La-Ru compound La₇Ru₃ in No. 62, (071)-oriented surface by r²SCAN+rVV10 -> surface formation energy 0.96 J m-2
α-Ga₂O₃(0001) in No. 167 by r²SCAN+U -> surface formation energy 1.23 J m-2
La-Al compound La₃Al₄ in No. 71, (001)-oriented surface by r2SCAN meta-GGA -> surface formation energy 0.55 J m-2
praseodymium palladium arsenide PrPd₂As₂ in No. 139, (104)-oriented surface by r2SCAN meta-GGA -> surface formation energy 0.77 J m-2